Computed values

Crystal & Space group & Theory & Calculated band gap by G0W0, before the exciton [eV] \\
\hline
LiHS (lithium hydrosulfide) & Ama2 & G0W0@r²SCAN, before the exciton & 6.28 \\
Cs$_2$Se$_2$ & Pbam & G0W0@r²SCAN, before the exciton & 3.20 \\
Na$_3$PSe$_4$ (sodium tetraselenophosphate) & P-42$_1$c & G0W0@r²SCAN, before the exciton & 2.98 \\
SnBaLi$_2$S$_4$ & I-42m & G0W0@r²SCAN, before the exciton & 4.33 \\
LuO$_2$H$_2$Cl & P2$_1$/m & G0W0@r²SCAN, before the exciton & 7.80 \\
NaSH (sodium hydrosulfide) & P2$_1$/m & G0W0@r²SCAN, before the exciton & 5.81 \\
KLi2P & Pmmn & G0W0@r²SCAN, before the exciton & 2.21 \\
NaLaS$_2$ (sodium lanthanum sulfide) & R3m & G0W0@r²SCAN, before the exciton & 3.87 \\
Ga$_2$B$_3$P$_5$O$_{20}$ & C2 & G0W0@r²SCAN, before the exciton & 9.48 \\
Na$_3$Nb$_3$O$_{12}$B$_2$ & Cc & G0W0@r²SCAN, before the exciton & 5.14 \\
ScAl(SH)2S2 & P1 & G0W0@r²SCAN, before the exciton & 4.43 \\
KVO$_3$ (potassium metavanadate) & Pbcm & G0W0@r²SCAN, before the exciton & 5.56 \\
BeLiRbF$_4$ & P6$_3$ & G0W0@r²SCAN, before the exciton & 12.07 \\
AlBa$_2$H$_7$ & C2/c & G0W0@r²SCAN, before the exciton & 5.06 \\
Li$_4$K$_2$S$_3$ & I4/mmm & G0W0@r²SCAN, before the exciton & 5.51 \\
LaNb2VO6 & Amm2 & G0W0@r²SCAN, before the exciton & 1.59 \\